Simulation summary

reaction Ti(N(CH3)2)2(NH2)Cl2* → Ti(N(CH3)2)2Cl2* + NH2* on N/Ti-terminated TiN(100) | harmonic transition-state theory on r2SCAN+rVV10//rev-vdW-DF2 (remark: the same calculation in rev-vdW-DF2 missed its lab check on barriers) | log10 of the forward rate constant in s⁻¹ (200 °C): 0.0 | log10 of the forward rate constant in s⁻¹ (300 °C): 2.3 | log10 of the forward rate constant in s⁻¹ (400 °C): 3.9 | log10 of the backward rate constant in s⁻¹ (300 °C, per site at unit coverages): 5.0
vitreous MgAl₂O₄, reaction Al-O + H2O → Al-OH + H-O of one molecule with one Al-O bond, at the bond with the lowest transition state found | rev-vdW-DF2 on r2SCAN+rVV10 geometries (remark: barely checked against measurements; a learned potential made the glass; probably about 0.2 eV too low, to judge by coupled cluster on molecules; the search is unsure in glasses with a metal; the molecule may have easier ways to react; includes the molecule's move from another atom, where it may react more easily) | activation barrier (from the molecule's lowest state beside the bond): 0.61 eV
α-quartz SiO₂ (P3₂21), nearest-neighbor V_O–V_O pair, charge +1, spin 1/2, about C1 symmetry, nucleus: O with 2 Si at 1.61 to 1.64 Å, 1.64 Å from the atom with the most spin, the higher in isotropic coupling's size of 2 such | hybrid DFT (HSE06) (remark: this charge is never the stable one) | net p spin on the atom (in its PAW sphere): 0.032 electrons
bare Co(0001), reaction Ru(EtCp)(NC4H4) → C11H12NRu* + H* (by C-H scission; Ru(EtCp)(NC4H4) = (ethylcyclopentadienyl)(pyrrolyl)ruthenium), 0.84 nm² cell, gas at 10 Pa | transition-state theory on rev-vdW-DF2//r2SCAN+rVV10 (remark: this method missed its lab check on sticking probabilities; a higher saddle may lie on the way; crowded by its periodic images; the adsorbed molecule has a nearly broken bond; with estimated vibrations) | Arrhenius activation energy of the reaction from the adsorbed state (250 °C): 1.31 eV | log10 of the rate constant of the reaction from the adsorbed state in s⁻¹ (250 °C): 1.2
beta-Ga2O3 (C2/m), Ni on Ga's site, octahedral Ga site, charge -1, 2 unpaired electrons, no free-carrier scattering, 1e20 defects/cm³ | PBEsol (partly with r2SCAN force constants) + T-matrix and Boltzmann transport (remark: the same calculation in r2SCAN missed its lab check on dopants that give free carriers; the defect's scattering is probably a little low; leaves out scattering by the defect's spin or reorientation; the longest shear waves are probably too slow) | mean phonon-defect scattering rate from the force-constant change alone (1 THz): 0.063 ns⁻¹
amorphous InGaZnO₄ with an amorphous Al₂O₃ overlayer, Al atom (bonded to 3 O at 1.72 to 1.77 Å and 1 N at 1.87 Å; bonded to the added N; 0.5 Å into the amorphous Al2O3 from the interface) at an O vacancy with added NH (charge +2; 1.4 Å into the amorphous InGaZnO4 from the interface) in a stack | hybrid DFT (HSE06) (remark: one small model of the interface; includes a wider rearrangement of the stack; the passivant doesn't stay bonded at the defect) | intrinsic-atomic-orbital (IAO) charge of Al (ground state): 1.30 e
MgO (Fm-3m), interstitial H, charge 0, spin 1/2, about Td symmetry, nucleus: Mg with 6 O at 2.06 to 2.11 Å, 3.51 Å from the atom with the most spin, mean of 12 alike | hybrid DFT (HSE06) (remark: this charge is never the stable one; the isotropic part lacks core polarization) | isotropic ²⁵Mg hyperfine coupling a: -0.59 MHz | axial ²⁵Mg hyperfine coupling b (A∥ = a + 2b): -0.15 MHz
solid BF3, molecular crystal, space group P-1, 8 formula units per primitive cell | rev-vdW-DF2 (remark: this method missed its lab check on differences between like compounds) | change in zero-point energy on sublimation: -2.1 kJ/mol
gaseous MnCl⁻, anion of: manganese monochloride | ωB97M-V//ωB97X-D3(BJ) | ground-state spin multiplicity: 6
gaseous dmbd, name: 2,3-dimethyl-1,3-butadiene | r2SCAN-D4//ωB97X-D3(BJ) (remark: this method's mean absolute error is over its lab check's limit) | vertical ionization energy: 8.44 eV
NiAl (Pm-3m), Ti_Ni | RPBE + defect scattering theory (remark: not checked against measurements; it's magnetic in only some functionals) | residual resistivity in the dilute limit: 18.7 μΩ cm per at.%
gas-phase ion-pair formation e⁻ + NiCp(OH) → NiCp⁺ + OH⁻ + e⁻ | PBE0-D3(BJ)//ωB97X-D3(BJ) (remark: not checked against measurements) | thermochemical threshold energy at 0 K: 9.21 eV
the gas-phase reaction Ca(dmp)2 → Ca(dmp) + dmp, dmp: 3-dimethylaminopropyl | r2SCAN-D4//PBE0-D3(BJ) (remark: not checked against measurements) | bond dissociation enthalpy at 298 K: 249.5 kJ/mol
C_Sc in Al₃Sc(111) (Al/Sc-terminated, site depth 0.2 Å), C relaxes off the site | rev-vdW-DF2 (remark: this method missed its lab check on pure metals; metastable, as a structure with a displaced host atom lies lower) | substitution energy (C taken from gaseous CH4 minus 2 H2, Sc returned to solid Sc): 4.02 eV | segregation energy (from the like site 4.9 Å deep, negative if this site is favored): -0.49 eV
wurtzite-structure AlN with an overall cation-site Sc fraction of 33.3% and the dopants filling adjacent cation layers along c in turn, stress-free, Al32Sc16N48 cell | DFT (r2SCAN) | static permittivity perpendicular to c (at fixed strain): 9.75 | static permittivity along c (at fixed strain): 11.01
bare (111) face of copper, reaction aniline → C6H6N* + H* (by C-H scission), 0.88 nm² cell | RPBE//r2SCAN+rVV10 (remark: not checked against measurements) | reaction energy (from the separated reactants to the adsorbed products): 1.31 eV